First-principles data

[r²SCAN] Rb₂TiBr₄I₂ [C2/m] (remark: doubtful): electron effective mass = 2.05 m0
[GLLB-SC] Li₇TaO₆ [R3], -0.5% biaxial strain in the (10-10) plane (remark: doubtful): electron effective mass = 3.78 m0
[rVV10] C₄Cl₄S₃ [P1̄], at 3 GPa: electron effective mass = 1.38 m0
[BEEF-vdW] Ga₄Sb₃PS₄ [Cm]: electron effective mass = 0.40 m0
[TASK] AgCd₂SbSe₄ [Cm] (remark: doubtful): electron effective mass = 0.49 m0
[HSE06+D3] ordered Bi₂Se₀.₅S₀.₅Te₂ [Pm]: electron effective mass = 0.19 m0
[HSE06] Nb₂MoO₈ [Cmm2], at 5 GPa: electron effective mass = 1.36 m0
[revTPSS] Ag₂UO₄ [I4/mmm]: electron effective mass = 0.41 m0
[optPBE-vdW] ordered Cs₀.₂₅Rb₀.₂₅Li₀.₅Br [Imm2], +2.4% shear strain between [100] and [010]: electron effective mass = 0.38 m0
[r²SCAN] ThSnTe₃ [P2₁/m]: electron effective mass = 1.07 m0
[PBEsol] SrCuSeF [P4/nmm], +0.75% biaxial strain in the (001) plane: electron effective mass = 0.24 m0
[HSE06+D3] C₈H₈Br₄ [P2₁/c], +1.5% biaxial strain in the (001) plane: electron effective mass = 2.86 m0